First-principles data

reaction Ru(Cp)* → Ru(cyclo[CCHCHCHCH])* + H* on Ru(10-11) by harmonic transition-state theory on r2SCAN+rVV10//rev-vdW-DF2 (remark: the same calculation in rev-vdW-DF2 missed its lab check on barriers; an adsorbate's ring lies on the surface, and has nearly left its metal) -> log10 of the backward rate constant in s⁻¹ (300 °C, per site at unit coverages) 2.6
Hf at the Σ11 (332)[1-10] symmetric tilt grain boundary in bcc Mo, one solute atom per 0.93 nm² by DFT (r2SCAN) (remark: only its sign was checked against measurements) -> Rice-Wang change in the work of separation per solute atom (negative if embrittling) (solute left where the cleavage finds it) 0.17 eV, change in the work of separation per area (solute left where the cleavage finds it) 0.03 J/m²
aminated monoclinic HfO₂(001) slab with 3.8 NH₂ and 3.8 OH per nm², both in bridge sites, Cl atom (bonded to N of the surface) of reacted Cl2 (split into Cl (on Hf) and Cl (on N)), coverage 0.95 per nm² by r2SCAN ΔSCF on r2SCAN+rVV10 geometries (remark: its lab check passed, but had no case like this; the surface is metastable, as it has a lower form; other products may be lower; less sure, as electrons probably drifted into a level that the hole pulls down) -> core-level Cl 2p3/2 binding energy (from the vacuum level of the adsorbate-free surface, calibrated to one measured line) 204.39 eV
polar orthorhombic (Pca21) ZrO2 with Zn on 3.12% of the cation sites and compensating vacancies on 1.56% of the O sites, clamped to the polar phase's (111) plane at 0% biaxial strain, in its own lowest orientation, one quasi-random Zr31ZnO63 cell by DFT (PBEsol) (remark: not checked against measurements) -> shortest edge of the pseudocubic cell 5.051 Å, middle edge of the pseudocubic cell 5.080 Å, longest edge of the pseudocubic cell 5.257 Å
AlH(CH₃)(ads) on (Al,Rh)-terminated RhAl(110) with F preadsorbed at 11.9 nm⁻², 1.01 nm² cell by rev-vdW-DF2 (remark: the surface itself rearranges; an adsorbed state may be short-lived; the layer has a lower arrangement that the search missed; may include a further rebuilding of the surface) -> shortest bond from adsorbate Al to surface Rh 2.94 Å, shortest bond from adsorbate Al to surface Al 3.06 Å, shortest bond from adsorbate H to surface Rh 1.65 Å, Al-C bond length within the adsorbate 1.93 Å, C-H bond length within the adsorbate 1.10 Å, Al-H bond length within the adsorbate 1.89 Å
amorphous In-Ga oxide (In:Ga = 1:2), Ga atom (neighbours O at 1.87, 1.90, 1.98, 2.00 and 2.09 Å; nearest metal In at 3.08 Å; 2.7 Å from the defect) at interstitial H (charge +1; as a hydroxyl; nearest metals Ga at 2.3 Å, In at 2.4 Å, In at 2.6 Å, Ga at 2.7 Å and In at 2.9 Å) by HSE06 ΔSCF on r2SCAN geometries (remark: not checked against measurements; a learned potential made the glass; without the cell's charged background, about 0.2 eV higher per unit of positive charge) -> core-level Ga 2p binding-energy shift (relative to its element's mean in the defect-free film) -0.03 eV
amorphous In-Zn mixed oxide with a molar In-to-Zn ratio of 2:1, O atom (neighbours Zn at 1.97 Å (which has 4 O), In at 2.11 Å (4 O), In at 2.17 Å (6 O); 2.33 Å from the defect) at an O vacancy (charge +2; the missing O was bonded to 3 In and 1 Zn; nearest metals In at 2.1 Å, In at 2.2 Å, Zn at 2.3 Å, In at 2.7 Å and Zn at 3.2 Å) by r2SCAN with a full core hole (remark: such values missed their lab check; a learned potential made the glass; includes a lasting rearrangement of the glass) -> shift of the onset of the O K-edge absorption (relative to the same atom without the defect) -0.28 eV, shift of the centroid of the O K-edge absorption (relative to the same atom without the defect) -0.75 eV
gallium antimonide (space group F-43m, cubic), interstitial Zn at the core of the 30° Shockley partial dislocation with Ga core atoms, Burgers vector 1/6⟨112⟩, line along ⟨110⟩, glide plane (111), core structure: glide set, with its core atoms paired along the line, one defect per 17.3 Å of line by HSE06 on r2SCAN geometries (remark: the same calculation in r2SCAN missed its lab check in Si; an electronic state is unsure) -> binding energy to the dislocation (positive if they attract, Fermi level 0.1 eV above the valence band) 1.07 eV, binding energy to the dislocation (positive if they attract, Fermi level 0.69 eV above the valence band) 0.81 eV
wurtzite CdS (P63mc) with Ga on 1.39% of the Cd sites (2.8×10²⁰ cm⁻³), periodic array of neutral dopants, at the undoped r2SCAN+rVV10 lattice, no spin-orbit coupling by DFT (r2SCAN) (remark: the same calculation in HSE06 missed its lab check) -> computed change in the band gap on doping (between the host-like band edges) -0.032 eV
B₂H₆ adsorbed at a hydroxylated wurtzite ZnO(0001) surface bearing 5.6 OH in bridging sites per nm², coverage 0.92 per nm², reacted: 1 of its B on 1 O, 1 of its H on 1 Zn, rearranged, and in the adsorbate 1 B-H bond opened, and in the surface 4 Zn-O bonds opened by RPBE-D3//r2SCAN+rVV10 (remark: not checked against measurements; the slab has an unscreened polarization field; other products may be lower) -> reactive adsorption energy from the gas (negative if exothermic) -1.63 eV
fluorinated β-Ga2O3(010), with 2.9 terminal F and 8.7 bridging F per nm², etch step *GaF3 + HCl(g) → *GaF3-Cl + H (on 1 O), where Cl is shared with Ga (HCl splitting its H-Cl bond), 1.37 nm² cell by r2SCAN+rVV10 (remark: the surface is metastable, as it has a lower form; charges from the smooth valence density) -> Bader charge of the reacting O atom at the transition state -1.27 e, Bader charge of the reacting Ga atom at the transition state 2.01 e, Bader charge of the reacting Cl atom at the transition state -0.52 e, Bader charge of the reacting H atom at the transition state 0.52 e
4H-silicon carbide, complex formed by magnesium replacing silicon and titanium replacing silicon (MgSi–TiSi), on the quasi-cubic site of Si and the quasi-cubic site of Si, net spin 1 μB at charge -1 and 0 μB at charge -2 by hybrid DFT (HSE06) (remark: such values missed their lab check) -> relaxation energy (charge -1, from the geometry of charge -2) 0.33 eV, Huang Rhys factor (charge -1, from the geometry of charge -2) 4.8, effective phonon energy (charge -1, along the -1/-2 configuration coordinate) 61 meV, relaxation energy (charge -2, from the geometry of charge -1) 0.40 eV, Huang Rhys factor (charge -2, from the geometry of charge -1) 5.4, effective phonon energy (charge -2, along the -1/-2 configuration coordinate) 68 meV
zinc-blende ZnS(110) surface at a H₂S coverage of one per top Zn, with one third of the H₂S present as SH + H, reaction S-H* + AlMe3 → S-AlMe2* + CH4 (first ligand exchange), 1.22 nm² cell by rev-vdW-DF2//r2SCAN+rVV10 (remark: r2SCAN+rVV10 missed its lab check on barriers; the reference surface relaxed to a lower form) -> activation barrier (from the adsorbed state) 0.27 eV, transition-state energy (relative to the separated reactants) -0.59 eV, reverse barrier (from the adsorbed products) 1.91 eV
sixth transition state in the aqueous cleavage of the Si-N bond of Si(NH2)3-NHSi(OH)3 (a cluster model of silicon nitride) by HF with H3O⁺, 3 further explicit waters, etchant at 1 mol/L, its parts already together, associative path; at this point: H transfer by B3LYP-D4/C-PCM -> Si-N distance (bond to the leaving group) 1.991 Å, magnitude of the imaginary frequency 427 cm-1
the reaction CH2N* → HCN* + H* on Al-terminated D023-ZrAl3(110) by r2SCAN+rVV10//rev-vdW-DF2 (remark: the same calculation in rev-vdW-DF2 missed its lab check) -> activation barrier from the adsorbed reactant 1.29 eV
Zr(NMe2)4 adsorbed on a free monolayer of h-BN, coverage 0.74 per nm², intact by r2SCAN+rVV10 -> net Bader charge on the adsorbate 0.01 e, vacuum level shift on adsorption 0.00 eV